First-principles data

With r2SCAN+rVV10, we obtain for a surface Si atom (bonded to 3 O, and to S of the adsorbate; 1.2 Å below the adsorbate-free surface's top heavy atom) beside adsorbed atomic S on OH-terminated α-cristobalite SiO2(101) bearing 4.9 single Si–OH groups per square nanometer (at a coverage of 0.61/nm²) (remark: at best metastable, as a reacted form is lower; a bond of the surface opens) a shortest bond length Si-O of 1.62 Å, a longest bond length Si-O of 1.63 Å and a bond length Si-S (to the adsorbate) of 2.11 Å.